First-principles data

DFT-r2SCAN predicts that Ti$_{2}$C (P4$_{2}$/mnm) has a magnetic moment of 0.0 μB/atom.
rev-vdW-DF2 gives Pt$_{7}$Te$_{2}$Se$_{6}$ (P-3m1) a density of 11.17 g cm⁻³, an energy above the lowest-energy combination of other phases of 42 meV atom⁻¹ and a N(E$_{F}$) of 0.50 per eV per atom.
Ziman's formula (on r²SCAN's electron-phonon coupling, with PBEsol's spin-orbit correction) gives Mg$_{3}$Ta$_{5}$Au$_{4}$ (P4/mmm) (spin-orbit: if heavy) a temperature coefficient of the phonon-limited resistivity at 300 K (r2SCAN, with any spin-orbit correction) of 0.347 % per K.
PBEsol+DMFT at 600 K with a fixed double counting gives Ti$_{4}$V$_{4}$Fe$_{15}$Si$_{9}$ (F-43m) (double counting: fixed, bands: pbesol, kelvin: 600) (remark: sensitive to the assumed scattering) a thermoelectric power factor S²σ of the paramagnetic phase at 600 K from DMFT of 18.8 μW/(cm K²).
DD-RSH-CAM with spin-orbit coupling gives Cd4Te3Se (P-43m) a calculated DD-RSH-CAM minimum direct gap minus fundamental gap of 0.00 eV.
r²SCAN+rVV10 predicts that Tl$_{2}$HgS$_{2}$ (P-1) has a density of 8.04 g cm⁻³ and an atomisation energy per atom of 2.63 eV/atom.
r²SCAN+rVV10 gives Hg3ZnAu8O16 (P-4m2) a magnetic moment of 0.0 μB/atom.
r²SCAN+U gives CuBe4CoO6 (R-3m) a Young's modulus (Y) of 301 GPa.